First-principles data

transition-state theory on rev-vdW-DF2//r2SCAN+rVV10 gives the etch step (*O)3Si(OH) + H3PO4(g) → (*O)2Si(OH)(OPO(OH)2) + *OH (H3PO4 breaking the Si-O back bond) on low-cristobalite SiO2(101) carrying 4.9 single silanol (≡Si–OH) sites per nm² (1.63 nm² cell) (remark: r2SCAN+rVV10 missed its lab check on barriers) a log10 of the forward rate per vacant site (s⁻¹) from the gas at a reactant partial pressure of 1 Torr and 250 °C of -2.2, a log10 of the forward rate per vacant site (s⁻¹) from the gas at a reactant partial pressure of 1 Torr and 600 °C of -1.5, a log₁₀[k(25 °C)/s⁻¹] for reaction from the adsorbed complex of -10.2, a log₁₀[k(250 °C)/s⁻¹] for reaction from the adsorbed complex of -0.6 and a log₁₀[k(600 °C)/s⁻¹] for reaction from the adsorbed complex of 4.5.
RPBE//rev-vdW-DF2 gives the elementary step CH2C(O)O* + * → CH2* + CO2* on Cu(111) a forward barrier Ea,fwd, referenced to the adsorbed reactant of 0.81 eV.